Calculated properties

rhombohedral Be$_{4}$Co$_{3}$S$_{7}$ [#160]; DFT (r2SCAN); smallest cell that fits Ni(001) within 2%: 73 Å²